DFT results

Ta$_2$Pd$_3$Se$_8$ (Pbam, no. 55); derived from AMSET without the carriers' screening of phonons (r2SCAN's bands fitted to HSE06's, with spin-orbit coupling), and from the phonons' Boltzmann equation (r2SCAN); peak figure of merit with holes at 300 K for the calculated lattice: 0.0356
Cu$_2$MgSiTeSe$_3$ (Cm, no. 8); derived from AMSET without the carriers' screening of phonons (r2SCAN's bands fitted to HSE06's, with spin-orbit coupling), and from the phonons' Boltzmann equation (r2SCAN); peak figure of merit with holes at 300 K for the calculated lattice: 0.056
AgInTeSe (I212121); derived from AMSET without the carriers' screening of phonons (r2SCAN's bands fitted to HSE06's, with spin-orbit coupling), and from the phonons' Boltzmann equation (r2SCAN+rVV10); peak figure of merit with holes at 300 K for the calculated lattice: 0.291
Pb$_5$Ti$_5$O$_{14}$ (P1, no. 1); derived from AMSET without the carriers' screening of phonons (r2SCAN's bands fitted to HSE06's, with spin-orbit coupling), and from the phonons' Boltzmann equation (r2SCAN+U); peak figure of merit with holes at 300 K for the calculated lattice: 0.0267
CdIn$_2$SnP$_4$ (I$\bar{4}$2m, no. 121), temperature: 300, bands: hse06, carriers: holes, doping: 19; derived from AMSET without the carriers' screening of phonons (r2SCAN's bands fitted to HSE06's, with spin-orbit coupling), and from the phonons' Boltzmann equation (r2SCAN+rVV10); peak figure of merit with holes at 300 K for the calculated lattice: 0.0209
tetragonal Cu2MgSiTe4 (No. 121); derived from AMSET without the carriers' screening of phonons (r2SCAN's bands fitted to HSE06's, with spin-orbit coupling), and from the phonons' Boltzmann equation (r2SCAN); peak figure of merit with holes at 300 K for the calculated lattice: 0.073
Ba2CuScO4 (P4/mmm); derived from AMSET without the carriers' screening of phonons (r2SCAN's bands fitted to HSE06's, with spin-orbit coupling), and from the phonons' Boltzmann equation (r2SCAN+U); peak figure of merit with holes at 300 K for the calculated lattice: 0.0259
W$_7$MoSe$_{16}$ (P$\bar{6}$m2, no. 187); derived from AMSET without the carriers' screening of phonons (r2SCAN's bands fitted to HSE06's, with spin-orbit coupling), and from the phonons' Boltzmann equation (r2SCAN+rVV10); peak figure of merit with holes at 300 K for the calculated lattice: 0.0306
Cd$_3$Se$_2$S (Cc, no. 9); derived from AMSET without the carriers' screening of phonons (r2SCAN's bands fitted to HSE06's, with spin-orbit coupling), and from the phonons' Boltzmann equation (r2SCAN+rVV10); peak figure of merit with holes at 300 K for the calculated lattice: 0.0315
LiCuAl$_2$Te$_4$ (I$\bar{4}$, no. 82); derived from AMSET without the carriers' screening of phonons (r2SCAN's bands fitted to HSE06's, with spin-orbit coupling), and from the phonons' Boltzmann equation (r2SCAN+rVV10); peak figure of merit with holes at 300 K for the calculated lattice: 0.0376
Ca$_4$As$_2$S (I$\bar{4}$2d, no. 122); derived from AMSET without the carriers' screening of phonons (r2SCAN's bands fitted to HSE06's, with spin-orbit coupling), and from the phonons' Boltzmann equation (r2SCAN+rVV10); peak figure of merit with holes at 300 K for the calculated lattice: 0.0327
antifluorite Mg$_2$Ge; derived from AMSET without the carriers' screening of phonons (r2SCAN's bands fitted to HSE06's, with spin-orbit coupling), and from the phonons' Boltzmann equation (r2SCAN+rVV10); peak figure of merit with holes at 300 K for the calculated lattice: 0.059